Calculated properties

1. 4H-SiC, As_{Si}–V_{C} pair, 4H structure, charge state +1, at the carbon site coordinated by 4 Si at 1.88 to 1.90 Å and the silicon site coordinated by 4 C at 1.89 to 1.90 Å: r2SCAN (remark: such values missed their lab check) ΔE_B(C 1s) relative to the perfect crystal (initial state, mean of 3 atoms 2.5 Å from the defect centre) 0.75 eV, ΔE_B(C 1s) relative to the perfect crystal (initial state, mean of 6 atoms 3.2 Å from the defect centre) 0.73 eV
2. In-Ga-Zn oxide (amorphous, 1:1:4 metal atomic ratio), O atom (bonded to 2 In and 2 Zn; 3.92 Å from the defect) at an O vacancy holding one H (charge -1; as H on metal; the missing O was bonded to 1 In, 1 Ga and 2 Zn; nearest metals Zn at 1.6 Å, In at 1.6 Å, Zn at 2.1 Å, Zn at 2.4 Å and Ga at 2.9 Å): HSE06 on r2SCAN geometries (remark: such values missed their lab check; a learned potential made the glass; it may ionize in a larger cell; metals trap two of the electrons, and in HSE06 such forms are almost never as stable as charge +1) C_Q (e²qQ/h) of ¹⁷O -4.29 MHz
3. Si(100)-(2×1), with one H on each dimer atom, band of the rock of CH3 bonded to N (mixed with the rock of CH3 bonded to C; the lower in wavenumber of 2 such; 5 modes per cell) at the reacting site after the step Si-H* + Hf(NEtMe)4 → Si-Hf(NEtMe)3* + HNEtMe, 1.2 nm² cell: rev-vdW-DF2 (remark: the product may have lower forms) harmonic band position averaged over modes with intensities as weights 1082 cm-1
4. β-Si3N4 (space group P63/m), O on N's site next to P on Si's site, charge -2, on the N site with 3 Si at 1.73 Å: r2SCAN (remark: such values missed their lab check) initial-state N 1s core-level binding energy shift relative to the pristine crystal for an atom 1.7 Å from the defect center -1.43 eV, initial-state N 1s core-level binding energy shift relative to the pristine crystal for an atom 1.8 Å from the defect center -1.07 eV, initial-state N 1s core-level binding energy shift relative to the pristine crystal for an atom 2.2 Å from the defect center -3.29 eV, nitrogen 1s initial-state core-level shift (CLS) in binding energy with respect to the pristine crystal, for the one atom with the lower value among 2 inequivalent types 3.2 Å from the center of the defect -1.22 eV, initial-state chemical shift of the nitrogen 1s binding energy, referenced to the perfect lattice, for the atom with the higher value of 2 distinct kinds lying 3.2 Å from the centre of the defect -0.81 eV, initial-state N 1s core-level binding energy shift relative to the pristine crystal for an atom 3.3 Å from the defect center -0.81 eV
5. monoclinic HfO2, Mo_{i} defect, charge +2, spin 1, about Ci symmetry, nucleus: O with 4 Hf at 2.16 to 2.30 Å, 3.12 Å from the atom with the most spin, mean of 2 alike: r2SCAN on HSE06 geometries (remark: the ground state is unsure) electric quadrupole interaction constant eQV_zz/h of O-17 -0.79 MHz, Voronoi spin population of the atom 0.023 electrons
6. bare amorphous InGaZnO4, O atom (in C2H3O2; bonded to C, and to In of the surface) of reacted acetic acid (split into C2H3O2 (on In and Zn) and H (on O)), coverage 0.86 per nm²: PBEsol ΔSCF on r2SCAN+rVV10 geometries (remark: not checked against measurements; one small patch, and a learned potential made the glass; other products may be lower) O 1s binding energy minus that of O bonded to C in gaseous AcOH -0.35 eV
7. dissociative electron capture by gaseous YF3 to give YF2⁻ and atomic fluorine: r2SCAN-D4//ωB97X-D3(BJ) (remark: not checked against measurements) thermodynamic threshold (T = 0 K) 5.66 eV
8. amorphous ternary oxide containing gallium and zinc in a mole ratio of 1 to 5, O atom (bonded to 4 Zn; 3.37 Å from the defect) at an O vacancy holding one H (charge +1; as H on metal; the missing O was bonded to 4 Zn; nearest metals Zn at 1.8 Å, Zn at 1.9 Å, Zn at 1.9 Å, Zn at 2.7 Å and Ga at 3.8 Å): r2SCAN (remark: such values missed their lab check; a learned potential made the glass) C_Q (e²qQ/h) of ¹⁷O -2.93 MHz, quadrupolar asymmetry parameter η_Q 0.75